{"formula": "wolframite-type ScTaO4", "sg": "P2/c", "case": "C substituting for O (next to 2 Sc and 1 Ta), 1 in 16", "xc": "DFT-PBEsol", "M_tot per cell [Bohr magnetons]": 2, "maximum local spin moment [Bohr magnetons]": 0.999}
{"formula": "SiO2", "sg": "C2/m", "case": "Ga substituting for Si (site 2 of 3), 1 in 12", "xc": "r²SCAN+D4", "M_tot per cell [Bohr magnetons]": 1, "maximum local spin moment [Bohr magnetons]": 0.195}